First-principles data

| Compound | Symmetry | Method | Remark | Energy of mixing from Ba2PbO4 and Cd2PbO4 in the I4/mmm structure [meV/atom] |
|---|---|---|---|---|
| PbCdBaO4 | I4mm | DFT (PBEsol) | doubtful: it includes the strain energy of another functional's geometry | 30.99 |